In2GaSe3 (space group C2/m), neutral Ga vacancy, 36-atom supercell, referenced to the pure elements; HSE06+D3(BJ) (remark: doubtful: it includes the strain energy of another functional's geometry); defect formation energy 3.75 eV
Ta3Nb5As3P5 (space group Cm), neutral interstitial H, 32-atom supercell, referenced to the pure elements; N12 (remark: doubtful: it includes the strain energy of another functional's geometry); defect formation energy -0.07 eV
Mg3ScZn8 (space group P3m1), neutral Zn vacancy (site 3 of 4), 36-atom supercell, referenced to the pure elements; LDA (remark: doubtful: it includes the strain energy of another functional's geometry); defect formation energy 1.12 eV
Ti4RhPd (space group P4/mmm), neutral Rh vacancy, 54-atom supercell, referenced to the pure elements; HSE06 (remark: doubtful: it includes the strain energy of another functional's geometry); defect formation energy 3.23 eV
Fe5Co3B4 (space group Cm), neutral Co vacancy (next to 4 B, 4 Co and 7 Fe), 36-atom supercell, referenced to the pure elements; HSE06 (remark: doubtful: it includes the strain energy of another functional's geometry); defect formation energy 1.77 eV
TaMnGa2 (space group P4/mmm), neutral He interstitial, 32-atom cell, from the pure elements; PBEsol; defect formation energy 3.27 eV
Fe2Co5Si (space group Pbam), neutral Si-on-Fe antisite defect, 32-atom supercell, referenced to the pure elements; PET-OMat-S (machine-learned potential); defect formation energy -1.20 eV
Ba3Ti2SnO9 (space group Cmm2), neutral Sn-on-Ti antisite defect, 30-atom supercell, referenced to the pure elements; r2SCAN; defect formation energy 4.83 eV
Rb2CuTaS4 (space group Fddd), neutral Ta-on-Cu antisite defect, 32-atom supercell, referenced to the pure elements; r²SCAN+D3(BJ)-ATM (remark: doubtful: it includes the strain energy of another functional's geometry); defect formation energy 0.87 eV
MgScAu2 (space group Fm-3m), neutral Mg vacancy, 64-atom cell, from the pure elements; PBEsol (remark: doubtful); defect formation energy 2.08 eV
GaAlBP3 (space group Cm), neutral Ga vacancy (site 2 of 2), 36-atom supercell, referenced to the pure elements; r²SCAN+D4; defect formation energy 4.42 eV
SnPt3S4Se4 (space group Cm), neutral Se vacancy (site 4 of 4), 36-atom supercell, referenced to the pure elements; PET-MAD-S 1.6+D3(BJ) (machine-learned potential); defect formation energy 2.71 eV